Computed values

compound  case  functional  remark  result
Ir(100)-adsorbed Ir(CH$_3$C(O)CHC(CH$_2$)O)(CO)$_2$  -  rev-vdW-DF2  this method missed its lab check  energy of formation from Ir(s), CH$_4$(g), H$_2$O(g) and H$_2$(g) 6.09 eV
C2H5 adsorbed on Rh(111) precovered with 1.3 hfac per nm²  1.57 nm² cell, hfac: hexafluoroacetylacetonate  RPBE//rev-vdW-DF2  the same calculation in rev-vdW-DF2 missed its lab check on clean surfaces  formation energy relative to CH$_4$(g) and H$_2$(g) 1.70 eV
atomic H adsorbed on Mo(110) precovered with 1.7 PhMe per nm²  slab area 1.75 × 10⁻¹⁴ cm² per cell  rev-vdW-DF2  this method missed its lab check on clean surfaces; the search may have missed a lower arrangement of the layer  H$_2$(g)-referenced formation energy -0.73 eV
CH2 adsorbed on Ru(0001) precovered with 5.9 C2H5 per nm²  1.02 nm² cell  optB88-vdW//rev-vdW-DF2  the same calculation in rev-vdW-DF2 missed its lab check on clean surfaces; the layer rearranges into a higher form than its reference, and a lower one may exist  formation energy relative to CH$_4$(g) and H$_2$(g) 1.01 eV; shift in adsorption energy vs. the clean surface (positive if weaker) 0.50 eV